According to RPBE on r2SCAN+rVV10 geometries, a short-circuited Ru(0001)/Hf₀.₅Zr₀.₅O₂(111)/Ru(0001) capacitor with a polar Pca2_1 film (6 cation planes thick, ordered alloy, hcp Ru strained to fit the film, abrupt single-domain model, polarization counted from cubic fluorite, with Ge in place of all the outermost cations at its top interface, polarized toward the top interface) (remark: not checked against measurements; the film became distorted at an interface) has an electric field across the film thickness (negative when opposing the polarisation) of 3.0 MV/cm.